Simulation summary

Calculations on Al<sub>3</sub>As<sub>2</sub>Sb (Imm2) (biaxial ε<sub>∥</sub> = +4.5%, (010) plane) with PET-OMat-S (machine-learned potential) yield a strain energy of 39.17 meV atom⁻¹ and an average in-plane normal stress (+ tensile, − compressive) of 5.088 GPa.
Calculations on ordered Ge<sub>0.5</sub>Si<sub>2.5</sub>C (Pmm2) (uniaxially strained by +3.6% along [100], zero transverse strain) with GFN1-xTB (tight binding) yield a strain energy of 14.84 meV atom⁻¹ and a uniaxial stress σ (positive in tension) of 7.862 GPa.
With GGA-PBEsol, we obtain for zinc blende Si<sub>0.5</sub>Ge<sub>0.5</sub> (biaxial ε<sub>∥</sub> = +2.4%, (111) plane) a strain energy of 14.09 meV atom⁻¹ and an average in-plane normal stress (+ tensile, − compressive) of 4.243 GPa.
With GGA-PBEsol, we obtain for Mg3ZnSeTe3 (Cm) (+0.75% biaxial strain in the (100) plane) a strain energy of 0.763 meV atom⁻¹ and an average in-plane normal stress (+ tensile, − compressive) of 0.537 GPa.
Calculations on MgCd<sub>2</sub>ZnSO<sub>3</sub> (Pm) (uniaxial strain ε = +0.8% along [010]) with r²SCAN yield a strain energy of 0.262 meV atom⁻¹ and a uniaxial stress σ (positive in tension) of 0.666 GPa.
Calculations on ordered AgIn<sub>0.5</sub>Ga<sub>0.5</sub>SeTe (C2) (biaxial ε<sub>∥</sub> = +2%, (001) plane) with GGA-PBEsol yield a strain energy of 5.512 meV atom⁻¹ and an average in-plane normal stress (+ tensile, − compressive) of 1.542 GPa.
Calculations on ZnN<sub>6</sub> (P2<sub>1</sub>/c) (uniaxial strain ε = -0.75% along [010]) with rVV10 yield a strain energy of 0.070 meV atom⁻¹ and a uniaxial stress σ (positive in tension) of -0.226 GPa.
Calculations on zinc-blende MgSe (F-43m) (+1.2% biaxial strain in the (001) plane) with DFT-LDA yield a strain energy of 0.874 meV atom⁻¹ and an average in-plane normal stress (+ tensile, − compressive) of 0.475 GPa.
Calculations on ordered InP<sub>0.75</sub>Sb<sub>0.25</sub> (Amm2) (biaxial ε<sub>∥</sub> = +1.5%, (100) plane) with GFN1-xTB (tight binding) yield a strain energy of 3.788 meV atom⁻¹ and an average in-plane normal stress (+ tensile, − compressive) of 1.432 GPa.
Calculations on ordered CdS<sub>0.75</sub>Te<sub>0.25</sub> (Cm) (uniaxial strain ε = -1.5% along [100]) with DFT-LDA yield a strain energy of 0.867 meV atom⁻¹ and a uniaxial stress σ (positive in tension) of -0.687 GPa.
Calculations on NbAs (I4<sub>1</sub>md) (biaxial ε<sub>∥</sub> = +1%, (110) plane) with GGA-PBEsol yield a strain energy of 3.954 meV atom⁻¹ and an average in-plane normal stress (+ tensile, − compressive) of 3.743 GPa.
With DFT-LDA, we obtain for Cs<sub>2</sub>SrPb<sub>2</sub>Se<sub>4</sub> (C2/m) (biaxial ε<sub>∥</sub> = -0.5%, (001) plane) a strain energy of 0.257 meV atom⁻¹ and an average in-plane normal stress (+ tensile, − compressive) of -0.256 GPa.